Task: estimate the one-shot HSE06 on r2SCAN+rVV10 orbitals and geometries result for a Pbcn ZrO2 (111) slab in vacuum (5 cation layers) (top and bottom surfaces each with 2 O swapped for as many NH per 48 Å², Miller indices of the 5.0 × 5.6 × 5.2 Å cell) (remark: this method missed its lab check; the Pbcn crystal isn't quite a minimum; it may have no barrier to the lower form; sensitive to the arrangement of H; only metastable; the k-mesh can miss a band edge).
Answer: ionisation energy (from the bulk band edge, mean of both faces) 7.96 eV

Task: estimate the r2SCAN + T-matrix and Boltzmann transport result for Zr on In's site in ZnInGaO4 (R3m) (ordered model, charge +1, no free-carrier scattering, 1e20 defects/cm³) (remark: this method missed its lab check on dopants that give free carriers; the defect's scattering is probably a little low; the change in the bonds probably reaches beyond the atoms calculated; the real, disordered material conducts heat much less well).
Answer: lattice thermal conductivity at 300 K (perpendicular to c) 25.8 W/(m K) and lattice thermal conductivity at 300 K (along c) 18.9 W/(m K)

Q: What does RPBE give for B-doped Σ3 (111)[1-10] symmetric tilt grain boundary in bcc Mo (A = 0.69 nm² per solute) (remark: the same calculation in r2SCAN missed its lab check)?
A: The segregation energy from an interstitial site in bulk Mo (negative if bound) (most stable site) is -2.51 eV.

Task: estimate the ωB97M-V//ωB97X-D3(BJ) result for the gas-phase dissociative ionization e⁻ + SnCl2(NEtMe) → SnCl(NEtMe) + Cl⁺ + 2 e⁻ (remark: not checked against measurements).
Answer: thermochemical threshold energy at 0 K 15.24 eV

Q: What does rev-vdW-DF2 give for CH3CCH* dissociation to CH2CCH* + H* on the TiN(100) surface exposing both N and Ti (remark: this method missed its lab check)?
A: The activation barrier from the adsorbed reactant is 1.07 eV and the energy of the transition state relative to the gas-phase reactant is 0.44 eV.

Task: estimate the r2SCAN result for C on Al's site next to C on Al's site in alpha-Al2O3 (R-3c) (in its lowest form at each charge) (remark: the supercell may bias an open shell's anisotropy; not checked against measurements).
Answer: lowest principal value of the elastic dipole (positive if it expands the crystal) (charge +4, Fermi level at the valence band top) -9.3 eV, middle principal value of the elastic dipole (positive if it expands the crystal) (charge +4, Fermi level at the valence band top) -4.6 eV and highest principal value of the elastic dipole (positive if it expands the crystal) (charge +4, Fermi level at the valence band top) 46.5 eV

Task: estimate the r2SCAN with HSE06 band edges result for the Cu interstitial in hexagonal GaN (chemical potentials referenced to the elemental phases) (remark: a lower state may be missing; not checked against measurements).
Answer: formation energy with Fermi level in mid gap 4.03 eV and most stable charge with Fermi level in mid gap 1 e

Q: What does PBE0-D3(BJ)//ωB97X-D3(BJ) give for gaseous CoI (name: cobalt monoiodide) (remark: not checked against measurements; a ground state's spin is unsure)?
A: The adiabatic electron affinity is 1.55 eV.

Task: estimate the transition-state theory on HSE06-D3(BJ)//r2SCAN+rVV10 result for the reaction Hf(NMe2)4 → HfC8H24N4(H)* (in which the surface's O-H bond parts, with what it took from the surface in brackets; Hf(NMe2)4 = tetrakis(dimethylamido)hafnium) at a full inhibitor layer of ethanol (bound by EtOH + OH* → C2H5O* + H2O; 5.9 per nm²), less one molecule per cell, on amorphous HfO2 with 6.7 OH per nm² (1.19 nm² cell, gas at 10 Pa) (remark: not checked against measurements; a product has no bond to the surface, and might desorb; one patch of a glass that a learned potential made; the product can fall back, so it assumes a further step that takes 1 s; with estimated vibrations).
Answer: log10 of the net rate per site in s⁻¹, ignoring competing reactions (150 °C) -20.2, log10 of the net rate per site in s⁻¹, ignoring competing reactions (250 °C) -20.3 and log10 of the net rate per site in s⁻¹, ignoring competing reactions (350 °C) -20.4

Task: estimate the HSE06 on r2SCAN geometries result for a Zn atom (bonded to 3 O and 1 H; to 4 O without the defect; 1.78 Å from the defect) at an O vacancy holding one H (charge -1; as H on metal; the missing O was bonded to 1 Ga and 3 Zn; nearest metals Zn at 1.4 Å, Zn at 1.9 Å, Zn at 2.0 Å, Ga at 2.3 Å and Zn at 3.3 Å) in amorphous GaZnO_x (Ga/Zn = 1/5) (remark: such values missed their lab check; a learned potential made the glass; it may ionize in a larger cell; metals trap two of the electrons, and in HSE06 such forms are almost never as stable as charge +1).
Answer: quadrupole coupling C_Q of ⁶⁷Zn 19.1 MHz

Q: What does LAK on r2SCAN geometries give for a Zn atom (bonded to 4 O; to 3 O without the defect; 2.93 Å from the defect) at an O vacancy (charge +2; the missing O was bonded to 2 In, 1 Ga and 1 Zn; nearest metals In at 2.2 Å, Ga at 2.3 Å, In at 2.3 Å, Zn at 2.9 Å and Zn at 3.4 Å) in amorphous mixed oxide of indium, gallium and zinc in the atomic proportions 2:1:3 (remark: such values missed their lab check; a learned potential made the glass; includes a lasting rearrangement of the glass)?
A: The quadrupole coupling C_Q of ⁶⁷Zn is -28.3 MHz.

Task: estimate the r2SCAN+rVV10 result for the reaction Ti-O + NH3 → Ti-NH2 + H-O of one molecule with one Ti-O bond in amorphous phase of TiO2 (at one 1.79 Å bond picked for a low product, with the attacked Ti bonded to 5 O, and the leaving O to 2 Ti at an angle of 138° to the bond, at the transition state) (remark: a learned potential made the glass; other bonds change too; the attacked bond doesn't fully break).
Answer: imaginary wavenumber with the rest of the glass held still 1227 cm-1, distance from the attacked Ti to the leaving O 2.03 Å, distance from the attacked Ti to the molecule's N 1.94 Å, distance from the molecule's N to the transferred H 1.42 Å and distance from the leaving O to the transferred H 1.16 Å

Q: What does rev-vdW-DF2 give for dissociation of adsorbed SiCH3 into adsorbed CH3 and an adsorbed Si atom on Si-terminated NbSi2(10-12) (remark: not checked against measurements)?
A: The reaction energy (each species adsorbed separately) is 0.23 eV.

Task: estimate the B2GP-PLYP-D3(BJ)//ωB97X-D3(BJ) result for the gas-phase dissociation MoSCl4 → MoCl4 + S (remark: not checked against measurements).
Answer: bond dissociation energy at 0 K 3.39 eV

Q: What does rev-vdW-DF2 give for the reaction Sc(CH3)Cp2* → ScCp2* + CH3* on Al/Sc-terminated Al3Sc(111) (remark: this method missed its lab check; the barrier may be far too high, as the path may not begin at the reactant's lowest pose; the saddle is mainly another motion than the bond's breaking)?
A: The activation barrier from the adsorbed reactant is 0.76 eV.

Task: estimate the HSE06+rVV10 on r2SCAN+rVV10 geometries result for one Ru atom on free-standing monolayer 1H-WSe2 with two neighbouring empty Se columns (remark: not checked against measurements; assumes that the spin changes freely; leaving the opening costs more).
Answer: barrier to pass through the sheet from where it lands 0.29 eV

Task: estimate the HISS result for substitutional Cl on the O site in amorphous In-Zn-O (In:Zn = 1:5) (EF = EC, relative to ½Cl2 and ½O2, O site with Zn neighbors at 1.94, 1.94, 2.03 and 2.14 Å in the pristine host) (remark: a learned potential made the glass; not checked against measurements; one site in one model; includes a lasting rearrangement of the glass).
Answer: formation energy (charge -1) 2.91 eV

Q: What does ωB97X-D3(BJ) give for the transition state of the gas-phase protolysis Ir(acac)(CO)2 + HI → IrI(CO)2 + Hacac (singlet path; Hacac: acetylacetone (enol), acac: acetylacetonate)?
A: The magnitude of the imaginary frequency is 102 cm-1 and the total Hirshfeld charge on the first reactant's atoms is 0.31 e.

Task: estimate the r2SCAN-D4/SMD//B3LYP-D4 result for Si(OSiH3)2(CH3)–OSiH3 + H2PO4⁻(aq) (Si–O cleavage, low-k SiCOH cluster model) (3 additional explicit water molecules, 1 M etchant, associative mechanism) (remark: this method missed its lab check).
Answer: Gibbs energy barrier at 25 °C (largest rise from the reactants or any minimum reached first) 69.0 kJ/mol and log10 of the Eyring rate per bond in s⁻¹ (25 °C, 1 mol/L of etchant) 0.7

Q: What does optB86b-vdW on r2SCAN geometries give for substitutional Co on the Al site in Ti2AlC (P63/mmc) (remark: not checked against measurements)?
A: The solution energy (against bulk Co and bulk Al) is 2.00 eV.

Q: What does r2SCAN+rVV10 give for the etch step *GaF2 + HF(g) → *GaF2-F + H (on 1 F) (HF splitting its H-F bond) on fluorinated β-Ga2O3(010), with 2.9 terminal F and 8.7 bridging F per nm² (at a site with one Ga that starts bonded to F at 1.75, F at 1.99, O at 1.87, O at 1.87 and O at 2.05 Å, 1.37 nm² cell) (remark: the surface is metastable, as it has a lower form)?
A: The calculated gap of the thin slab with its surface states (before the step) is 3.27 eV.

Task: estimate the harmonic transition-state theory on RPBE//rev-vdW-DF2 result for the reaction CH3CH2CH3* → CH3CHCH3* + H* on Al-terminated Al3Ti(110).
Answer: log10 of the backward rate constant in s⁻¹ (300 °C, per site at unit coverages) 5.1 and log10 of the reaction probability per collision from the gas (300 °C) -18.9

Q: What does RPBE//r2SCAN+rVV10 give for the reaction BH3(g) → BH2* + H* (dissociative adsorption) at two neighbouring atoms of a step's edge (bare C and bare C) on H-precovered 4H-SiC(0001) surface with bilayer steps, bare only where the reaction needs open sites (surface cell area 2.62 nm²) (remark: not checked against measurements)?
A: The adsorption energy before reaction (negative if bound) is -0.27 eV and the reaction energy (from the separated reactants to the product) is -3.81 eV.

Task: estimate the optB88-vdW//rev-vdW-DF2 result for the SiIN(CH3)2/TiSi2(021) adsorption system (C49 phase, Si outermost layer, axes ordered a < c < b) (remark: the same calculation in rev-vdW-DF2 missed its lab check).
Answer: formation energy (against CH4(g), NH3(g), SiH4(g), HI(g) and H2(g)) -0.51 eV